Calculated properties

Task: estimate the r2SCAN+rVV10 result for Ba12RhPd5 (C2/m, monoclinic).
Answer: resistivity times mean free path along worst axis 93.6 ×10⁻¹⁶ Ω m²

Task: estimate the r2SCAN meta-GGA result for Sr5Ca2 (C2/m, monoclinic).
Answer: resistivity times mean free path along worst axis 30.9 ×10⁻¹⁶ Ω m² and spin polarisation of current 8 %

Q: What does r2SCAN meta-GGA give for La2CuIn2 (C2/m, monoclinic)?
A: The resistivity times mean free path along worst axis is 34.7 ×10⁻¹⁶ Ω m².

Task: estimate the r2SCAN meta-GGA result for Fe5ZnGa2 (I4/mmm, tetragonal).
Answer: resistivity times mean free path along worst axis 15.0 ×10⁻¹⁶ Ω m² and spin polarisation of current 67 %

Task: estimate the r2SCAN meta-GGA result for Sc3Cu2Ga3 (Cmcm).
Answer: resistivity times mean free path along worst axis 30.7 ×10⁻¹⁶ Ω m²

Q: What does r2SCAN meta-GGA give for CaAu6Sb2 (C2/m, monoclinic)?
A: The resistivity times mean free path along worst axis is 26.9 ×10⁻¹⁶ Ω m².

Q: What does r2SCAN meta-GGA give for AcInIO6 (P312, trigonal)?
A: The resistivity times mean free path along worst axis is 488 ×10⁻¹⁶ Ω m² and the spin polarisation of current is -68 %.

Q: What does r2SCAN meta-GGA give for ScMn4As2 (P42/mnm, tetragonal)?
A: The resistivity times mean free path along worst axis is 57.3 ×10⁻¹⁶ Ω m².

Task: estimate the r2SCAN meta-GGA result for Sr4ZnGa3 (Imm2, orthorhombic).
Answer: resistivity times mean free path along worst axis 41.9 ×10⁻¹⁶ Ω m²

Q: What does r2SCAN meta-GGA give for Mn6Si2B (P-62m)?
A: The resistivity times mean free path along worst axis is 23.3 ×10⁻¹⁶ Ω m² and the spin polarisation of current is 35 %.

Q: What does r2SCAN meta-GGA give for Ca3Ni2In3 (C2/m)?
A: The resistivity times mean free path along worst axis is 26.0 ×10⁻¹⁶ Ω m².

Q: What does r2SCAN meta-GGA give for La3Au2Zn (P4/mmm, tetragonal)?
A: The resistivity times mean free path along worst axis is 18.7 ×10⁻¹⁶ Ω m².

Task: estimate the r2SCAN meta-GGA result for Y3Cu4Sn4 (Immm, orthorhombic).
Answer: resistivity times mean free path along worst axis 50.3 ×10⁻¹⁶ Ω m²

Q: What does r2SCAN meta-GGA give for Nb2MoRu (P4/mmm, tetragonal)?
A: The resistivity times mean free path along worst axis is 17.4 ×10⁻¹⁶ Ω m².

Q: What does r2SCAN meta-GGA give for BaMgAg2 (R3m, rhombohedral)?
A: The resistivity times mean free path along worst axis is 33.8 ×10⁻¹⁶ Ω m².

Q: What does r2SCAN meta-GGA give for Rh5Al (Cmmm, orthorhombic)?
A: The resistivity times mean free path along worst axis is 15.2 ×10⁻¹⁶ Ω m².

Task: estimate the r2SCAN meta-GGA result for MgTiIrPt (I-4m2, tetragonal).
Answer: resistivity times mean free path along worst axis 139 ×10⁻¹⁶ Ω m²

Q: What does r2SCAN meta-GGA give for Y3Mg2RhIr2Zn (Amm2, orthorhombic)?
A: The resistivity times mean free path along worst axis is 23.5 ×10⁻¹⁶ Ω m².

Task: estimate the r2SCAN meta-GGA result for HfCo2Ga3 (P6/mmm, hexagonal).
Answer: resistivity times mean free path along worst axis 48.3 ×10⁻¹⁶ Ω m²

Task: estimate the r2SCAN meta-GGA result for Au4Zn3 (R-3m, rhombohedral).
Answer: resistivity times mean free path along worst axis 10.8 ×10⁻¹⁶ Ω m²

Q: What does r2SCAN meta-GGA give for CaCrCoP2 (I-4m2)?
A: The resistivity times mean free path along worst axis is 23.0 ×10⁻¹⁶ Ω m².

Task: estimate the r2SCAN meta-GGA result for HfAuZn2 (Cmcm).
Answer: resistivity times mean free path along worst axis 24.7 ×10⁻¹⁶ Ω m²

Q: What does r2SCAN meta-GGA give for Y2ScPd5Al2 (P4/mbm, tetragonal)?
A: The resistivity times mean free path along worst axis is 16.7 ×10⁻¹⁶ Ω m².

Q: What does r2SCAN meta-GGA give for CaScIn (P63/mmc, hexagonal)?
A: The resistivity times mean free path along worst axis is 78.3 ×10⁻¹⁶ Ω m².

Q: What does r2SCAN meta-GGA give for MgAg9Al2 (P4/mmm, tetragonal)?
A: The resistivity times mean free path along worst axis is 11.8 ×10⁻¹⁶ Ω m².

Task: estimate the r2SCAN+rVV10 result for ordered MnTe0.5Se1.5 (P-3m1, trigonal).
Answer: resistivity times mean free path along worst axis 40.6 ×10⁻¹⁶ Ω m² and spin polarisation of current 65 %

Q: What does r2SCAN meta-GGA give for NiIrSn2 (Pnnm, orthorhombic)?
A: The resistivity times mean free path along worst axis is 19.7 ×10⁻¹⁶ Ω m².

Task: estimate the r2SCAN meta-GGA result for CaNiGe (I41md, tetragonal).
Answer: resistivity times mean free path along worst axis 26.0 ×10⁻¹⁶ Ω m²

Task: estimate the r2SCAN meta-GGA result for Sc2IrPt3Ge4 (P-4m2).
Answer: resistivity times mean free path along worst axis 15.4 ×10⁻¹⁶ Ω m²

Q: What does r2SCAN meta-GGA give for V6Mo (R-3, rhombohedral)?
A: The resistivity times mean free path along worst axis is 6.06 ×10⁻¹⁶ Ω m².

Q: What does r2SCAN meta-GGA give for ScNb3Mn8 (Cm)?
A: The resistivity times mean free path along worst axis is 63.1 ×10⁻¹⁶ Ω m².

Q: What does r2SCAN meta-GGA give for CrNiPd3 (C2/c, monoclinic)?
A: The resistivity times mean free path along worst axis is 23.9 ×10⁻¹⁶ Ω m².